Simulation summary

KHBr2 (I4/mcm), (100) surface, 10.9 Å film
functional: HISS+SOC
remark: doubtful: it includes the strain energy of another functional's geometry
surface energy γ: 0.08 J m⁻²